## Mg3YNi8 (R3m), Cd atom occupying a Mg lattice site (next to 4 Mg and 12 Ni), 1 out of 12
r²SCAN results
unit-cell edge length a: 4.833 Å
unit-cell parameter c: 23.86 Å
⟨dNN⟩ (dopant site, 16-fold coordination): 2.850 Å
relative variation of the volume per atom: 0.211 %